formula & space group & case & theory & remark & result \\
\hline
orthorhombic SrYAgTe$_{3}$(0 0 1) slab & Cmcm & outermost layer a half layer of SrAgTe, subsurface Te & r2SCAN+rVV10 & - & filled surface states above valence top 0.22 eV; tensile surface stress averaged over directions -0.1 N/m \\
rhombohedral Sc$_{2}$Co$_{3}$Ir(0001) slab & R$\bar{3}$m & outermost layer a half layer of Sc, subsurface 3 Co & r²SCAN & - & work function 3.32 eV \\
perovskite calcium ferrate(IV) & Pnma & (0 0 1) surface plane, outermost layer 2 O, subsurface O & r²SCAN & - & outer atoms move out from slab middle (O) -0.17 Å \\
InAs (indium(III) arsenide) & - & scandium-for-indium substitution, in the growth that favours it most & r2SCAN+rVV10 with HSE06 band edges & - & formation energy with Fermi level in mid gap 1.26 eV \\
cubic stannic oxide & Pa$\bar{3}$ & small electron polaron & r²SCAN & no self-trapped carrier was found & trapping energy 0.00 eV \\
trigonal BaGeTeO$_{6}$ & P312 & tellurium vacancy & r2SCAN with HSE06 band edges & - & transition level above valence band (0/-1) 2.61 eV; transition level below conduction band (0/-1) 2.41 eV; transition level above valence band (-1/-2) 3.44 eV; transition level below conduction band (-1/-2) 1.58 eV; transition level above valence band (-2/-3) 4.44 eV; transition level below conduction band (-2/-3) 0.58 eV \\
rhombohedral CdAlSbS(11$\bar{2}$0) slab & R3m & outermost layer CdAlSbS, subsurface CdAlSbS, from the bulk band edges & HSE06 & - & ionization energy 5.28 eV \\
AgCd2AlTe4 & I-42m & interstitial H, in the growth that favours it most & r2SCAN+rVV10 with HSE06 band edges & - & formation energy with Fermi level at valence band top (charge +1) 0.95 eV; formation energy with Fermi level at valence band top (charge -1) 2.81 eV \\
triclinic AsTeS$_{2}$(0 1 0) slab & P1 & outermost layer S, subsurface AsTe, from the bulk band edges & r2SCAN+rVV10 & - & electron affinity 4.24 eV \\
perovskite yttrium scandate & - & zirconium-for-yttrium substitution & r2SCAN with HSE06 band edges & - & transition level above valence band (-2/-3) 5.85 eV; transition level below conduction band (-2/-3) 0.48 eV \\
Sr2TaO3N & Cmcm & neutral Sr vacancy, Sr-rich & r²SCAN & - & unrelaxed formation energy 8.03 eV \\
ferroelectric LN & - & interstitial hydrogen atom & HSE06 & - & emission width at 300 K (hole capture at charge 0) 0.67 eV \\
triclinic ordered GeSe$_{0.75}$S$_{0.25}$ & P$\bar{1}$ & zirconium-for-germanium substitution, site 2i at 0.24 0.62 0.62 & HSE06 & further charges may be stable & emission width at 300 K (electron capture at charge +2) 0.25 eV \\
tetragonal Sn$_{2}$O(SO$_{4}$) (tin(II) oxysulfate) & P$\bar{4}$2$_{1}$c & chlorine-for-oxygen substitution, site 8e at 0.15 0.32 0.44, in the growth that favours it most & r2SCAN with HSE06 band edges & - & formation energy with Fermi level in mid gap 0.79 eV \\
PbFCl-type lanthanum fluoride sulfide(1 0 0) slab & - & outermost layer a half layer of LaSF, subsurface LaSF, from the bulk band edges & r²SCAN & - & electron affinity 3.79 eV \\
tetragonal AlN (aluminum nitride) & P4$_{2}$/mnm & silicon-for-nitrogen substitution & r2SCAN with HSE06 band edges & further charges may be stable & emission width at 300 K (hole capture at charge -1) 0.56 eV \\